Formula & Symmetry & System & Functional & Remark & Mean electron mass [electron masses] \\
\hline
InGa2Te2Se & Cm & - & rev-vdW-DF2 & - & 0.16 \\
orthorhombic Fr2NiH2F2 & Fmmm & - & HLE17 & - & 1.44 \\
monoclinic SnBiSbTe4 & P2/m & - & HSE06 & - & 0.13 \\
trigonal ordered K1.5Na0.5O & P-3m1 & - & PBEsol & - & 0.35 \\
rhombohedral magnesium hafnate (MgHfO3) & R-3 & - & r2SCAN & doubtful: two programs disagree under PBEsol & 2.06 \\
hexagonal CaZnPH & P63mc & - & HISS & - & 0.39 \\
orthorhombic Ca3InN3 & Cmcm & - & r2SCAN & - & 0.22 \\
rhombohedral Te2Se & R3m & 2D slab, 2-layer stack & rVV10 & - & 0.08 \\
monoclinic CsZnInP2 & C2/m & - & r2SCAN+D3(BJ)-ATM & - & 0.39 \\
Y2TaNbN4O2 & Pm & - & WC & doubtful & 1.13 \\
tetragonal CsK2AsO4 & I-42m & - & r2SCAN & - & 0.44 \\
tetragonal Ag2ZnBr4 & P-42m & - & PBEsol & - & 0.26 \\
tetragonal RbAgI2 & I-4m2 & - & r2SCAN & - & 0.27 \\
SbBO3 & P-1 & sheet, 4 layers & LDA & - & 1.55 \\
trigonal CsLiTeCl6 & P312 & - & HSE06 & - & 1.82 \\
orthorhombic ordered In0.2Al0.8P0.6As0.4 & Imm2 & - & PBEsol & doubtful & 0.33 \\
monoclinic PtSn2Nb2S10 & Cm & - & rVV10 & doubtful: the gap is so narrow that the bands may be inverted & 0.63 \\
tetragonal ordered ZnS0.8Te0.2 & I-4 & - & BEEF-vdW & - & 0.15 \\
orthorhombic Na2PtS2 & Immm & - & r2SCAN & doubtful & 0.42 \\
tetragonal CsCdBrCl2 & P4/mmm & - & PBEsol & - & 0.21 \\
RaSb2O6 & P-31m & - & PBEsol & - & 0.38 \\
rhombohedral K2Rb2CdP2 & R3m & - & PBEsol+D3(BJ) & - & 0.27 \\
NiMoO4 & Cmcm & - & PBEsol & - & 1.99 \\
monoclinic Pb5CdSe6 & C2/m & - & optPBE-vdW & doubtful & 0.19 \\